{"compound": "NbSi2", "system": "(0001)-oriented film, around 9 angstroms thick, outermost niobium swapped out for titanium", "method": "DFT-PBEsol", "workfunction [eV]": 3.93}